ZrTaIr₂ [#123], neutral Ir vacancy, calculated in a cell of 32 atoms by r2SCAN+SOC → N(E) within ~0.4 eV of EF 0.672 states/eV per atom
Sn₄Cd₃HgS₈ [#164] by PET-OMat-S (machine-learned potential) → Voigt–Reuss–Hill shear modulus 8.39 GPa, Young's modulus (Voigt–Reuss–Hill average) 21.76 GPa, second-order elastic constant C11 70.09 GPa, second-order elastic constant C12 21.58 GPa, second-order elastic constant C13 3.37 GPa, second-order elastic constant C33 14.33 GPa
Nb₃VTe₈, two-dimensional (2D) nanosheet by BEEF-vdW (remark: not the ground state) → N(E) within ~0.4 eV of EF 0.551 states/eV per atom, spin polarization around the Fermi energy 7.27 %, largest local magnetic moment (spin contribution) 1.766 μB
CaLaAgSi3 [Fmmm], Al substituting for Si (site 1 of 2), 1 in 12 by HSE → N(E) within ~0.4 eV of EF 0.300 states/eV per atom
ZrWO₄ [#141], (110) facet, 7.0 Å slab by MS0 → N(E) within ~0.2 eV of EF 0.423 states/eV per atom
Cd2SnO4 [Pbam], Cr substituting for Sn, 1 in 4 by PBEsol+U → total magnetic moment per cell 2 μB, largest local magnetic moment (spin contribution) 2.161 μB
Ti₈Al₂CN₃O₂ [#8] by r2SCAN+rVV10 (remark: doubtful: it includes the strain energy of another functional's geometry) → E_f -1.77 eV per atom
Rh5AgIn4 [P4/mmm] by PET-MAD-S 1.6 (machine-learned potential) → lowest optical-branch frequency at the BZ center (negative for an imaginary mode) 54.83 1/cm
CeCoSb₂ [#129] by PBEsol+SOC → N(E) within ~0.2 eV of EF 1.134 states/eV per atom, largest local magnetic moment (spin contribution) 0.992 μB, largest absolute orbital contribution to an atom's magnetic moment 0.110 μB
Ti₂TaMoS₈ [#44], neutral S vacancy (site 1 of 4), calculated in a cell of 24 atoms by r2SCAN+D3(BJ) → N(E) within ~0.4 eV of EF 0.449 states/eV per atom
La₂Pt₄AlSi₃ [#21], neutral Pt vacancy (site 3 of 3), calculated in a cell of 30 atoms by GGA-PBEsol → N(E) within ~0.4 eV of EF 0.575 states/eV per atom
RbMgSbBr6 [P312], (11-20) surface, 10.6 Å film by HSE → IP 7.16 eV
magnetite (Fe₃O₄) by LDA → N(E) within ~0.4 eV of EF 0.830 states/eV per atom, spin polarization around the Fermi energy -29.81 %, largest local magnetic moment (spin contribution) 4.070 μB [observed: ordered moment 4 μB (powder, for Fe, 298 K, A (tetrahedral) site, room temperature uncertain)]
K₂AuSb [#63], Ge substituting for Sb, substituted fraction x = 1/8 by evGW@r2SCAN → computed HOMO-LUMO energy gap ΔEHL 0.925 eV
Ta₅VC₃ [#156], neutral Ta vacancy (site 2 of 5), calculated in a cell of 36 atoms by r²SCAN → average outward relaxation of the first-neighbor shell around the defect 0.062 angstrom, largest displacement of a host atom 0.089 angstrom
Ca₃Y₃AgS₈ [#166], neutral Y vacancy, calculated in a cell of 30 atoms by RS-DDH → computed widest DOS gap near the Fermi level EF 1.149 eV, computed HOMO-LUMO energy gap ΔEHL 1.149 eV, total magnetic moment per cell 1 μB, largest local magnetic moment (spin contribution) 0.253 μB